freestanding (100)-oriented antipolar Pbca ZrO<sub>2</sub> thin film with a thickness of 6 cation layers, hkl in the 10.1 × 5.3 × 5.1 Å cell setting, O → 2 F substitution at a coverage of 1 per 27 Å² on each surface by HSE06 on r²SCAN+rVV10 geometries (remark: not checked against measurements; the k-mesh can miss a band edge) -> electron affinity (from the bulk band edge, mean of both faces) 4.37 eV
free-standing (112) slab of tetragonal (P42/nmc) Hf<sub>0.5</sub>Zr<sub>0.5</sub>O<sub>2</sub> with 8 cation layers, hkl relative to a 3.6 Å × 3.6 Å × 5.2 Å cell, alternating Hf and Zr cation planes, each surface covered with 3 H<sub>2</sub>O per 37 Å² cell by one-shot HSE06 on r²SCAN+rVV10 orbitals and geometries (remark: not checked against measurements; it may have no barrier to the lower form; some molecules are loosely bound and turn easily; sensitive to the arrangement of H; only metastable; the k-mesh can miss a band edge) -> electron affinity (from the bulk band edge, mean of both faces) 1.86 eV
unsupported 5-cation-layer HfO<sub>2</sub> (111) slab cleaved from the monoclinic P21/c phase, biaxial strain ε = -1.5%, bare surfaces by one-shot HSE06 on r²SCAN+rVV10 orbitals and geometries (remark: not checked against measurements; the k-mesh can miss a band edge) -> electron affinity (from the bulk band edge, mean of both faces) 2.36 eV
self-standing TiO<sub>2</sub>(100) film of 5 cationic layers derived from the bulk brookite structure, indices defined for lattice constants 9.2, 5.4, 5.1 Å, nothing adsorbed by one-shot HSE06 on r²SCAN+rVV10 orbitals and geometries (remark: not checked against measurements; one-shot gaps come out too wide in this compound; the k-mesh can miss a band edge) -> electron affinity (from the bulk band edge, face with the higher vacuum level) 4.66 eV, electron affinity (from the bulk band edge, face with the lower vacuum level) 4.50 eV